First-principles data

crystal; symmetry; functional; result
barium lanthanum bismuth oxide Ba4LaBi3O12; Im-3m; r2SCAN meta-GGA; electronic density of states at the Fermi level N(EF) 0.18 per eV per atom
TlRhO2; P21/m; r2SCAN+rVV10; "hole density-of-states effective mass 12 m_e; effective valence band density of states (300 K) 1.1e+21 per cm³; energy spacing of the two uppermost valence bands 0.21 eV"
intermetallic NiInGa4; P2_1/m; r2SCAN meta-GGA; "abs(CQ) for In 211 MHz; highest ν_NQR(In) 32.5 MHz"
intermetallic FeNi3; Pmmn; r2SCAN meta-GGA; mean imaginary part of the interband dielectric function from 800 to 2500 nm 30
Ti4RhBi2; I4/mcm; r2SCAN meta-GGA; "principal EFG component Vzz at the Bi site 17.5 ×10²¹ V/m²; EFG asymmetry parameter η at the Bi site 0.31; abs(CQ) for Bi 179 MHz; highest ν_NQR(Bi) 29.5 MHz"
CsMnScSe3; Cmcm; r2SCAN+rVV10 shifted to the HSE06 gap; "refractive index along the a axis at 589 nm 2.72; index of refraction along b at a wavelength of 589 nm 2.39; nc(589 nm) 2.79"
TaMn2Pd9; P4/mmm; r2SCAN meta-GGA; electronic density of states at the Fermi level N(EF) 0.51 per eV per atom
NbNiRhPt; I-4m2; r2SCAN meta-GGA; "4d-projected electron count per Nb site in the occupied bands 4.1; occupied Nb 4d band centre relative to EF -3.18 eV; 3d-projected electron count per Ni site in the occupied bands 8.8; occupied Ni 3d band centre relative to EF -1.60 eV; 4d-projected electron count per Rh site in the occupied bands 8.3; occupied Rh 4d band centre relative to EF -2.83 eV"
lanthanum silver aluminum germanide La3AgAl3Ge2; P-62m; r2SCAN meta-GGA; E_form -0.64 eV per atom
C16H18FN; C2; r2SCAN+rVV10; "2p-projected electron count per F site in the occupied bands 5.3; normalized first moment of the occupied F 2p projected density of states about the VBM -6.29 eV"
lanthanum zinc arsenide LaZnAs2; P4/nmm; r2SCAN meta-GGA; resistivity–mean free path product along the worst axis 69.1 ×10⁻¹⁶ Ω m²
Ti4Mn3Co; Pmmm; r2SCAN meta-GGA; "reflectivity at 450 nm 47 %; reflectivity at 550 nm 48 %; reflectivity at 633 nm 50 %; reflectivity at 650 nm 50 %"
TaNb4Sb4; I4/m; r2SCAN meta-GGA; "lightness in the CIE L*a*b* color space 75; CIELAB a* (+ red, − green) 0.00; CIELAB b* 4; colour coordinate C* (CIELAB) 4"
intermetallic Y2RhPd3Ga4; P-4m2; r2SCAN meta-GGA; "4d-projected electron count per Y site in the occupied bands 1.8; occupied Y 4d band centre relative to EF -2.50 eV; 4d-projected electron count per Rh site in the occupied bands 8.4; occupied Rh 4d band centre relative to EF -2.54 eV; 4d-projected electron count per Pd site in the occupied bands 9.2; occupied Pd 4d band centre relative to EF -3.73 eV"
YRh4Ga6; P-6m2; r2SCAN meta-GGA; V/N 16.1 Å³ per atom
intermetallic Mg3Pd; Pnma; r2SCAN meta-GGA; "optical dielectric constant (real part, 633 nm) -21; imaginary relative permittivity (2nk) at 633 nm 10"